## InGaZnO₄ in the amorphous phase, In atom (bonded to 5 O; 3.19 Å from the defect) at interstitial H (charge -1; as H on metal; nearest metals Zn at 1.7 Å, In at 1.8 Å, Ga at 2.9 Å, Zn at 3.0 Å and In at 3.2 Å)
r2SCAN results
remark: such values missed their lab check, which had only other elements; a learned potential made the glass; usually not the lowest form at this charge; includes a lasting rearrangement of the glass
¹¹⁵In NQCC (C_Q): -229 MHz
quadrupolar asymmetry parameter ηQ: 0.23